compound	symmetry	system	functional	calculated energy band gap [eV]
Au2AgSn2	P-3m1	on the lattice of Pd2AgSn2	HSE06 hybrid DFT	0.00
HgInF₅	Cmcm	-	HSE06 hybrid DFT	3.86
ordered Ba₀.₂₅Sr₀.₇₅O	Pm3̄m	(001) plane strained biaxially by +2%	DFT (PBEsol)	2.17
CaLaIrCu	P3m1	-	optPBE-vdW	0.00